{"compound": "IrNdPbLiO₆", "space_group": "Pc", "method": "DFT-r2SCAN", "remark": "4f moments left out", "largest atomic moment [μB]": 0.95, "magnetisation [T]": 0.00, "lead of parallel spins over the best other order [meV per magnetic atom]": -97}